Computed values

[PBEsol] oxygen interstitial at the Σ75 asymmetric grain boundary (3 -4 0)/(2 -11 10) in face-centered cubic rhodium, misorientation angle 52.2°, position 52 in the MLIP stability order of 164 sites (most stable = 1), coverage of 0.92 solute atoms per nm² (remark: not checked against measurements; the solute changed the boundary's structure): segregation energy from its most stable site in bulk Rh (negative if bound) = -1.06 eV